DFT results

NaCaSbCl6 [P312] was studied in PBEsol, where its average volume per atom equals 27.6 Å^3/atom.